hybrid DFT (HSE06) predicts that a neutral Sn vacancy in Ga2 Sn1 Ti5 [Fmmm] (32-atom cell, from the pure elements) (remark: doubtful: it includes the strain energy of another functional's geometry) has a formation energy of 3.26 eV.
PET-MAD-S 1.6 (machine-learned potential) gives a neutral Zr vacancy (15-fold site) in N1 Pt1 Zr3 [Cmcm] (30-atom cell, from the pure elements) a formation energy of 3.46 eV.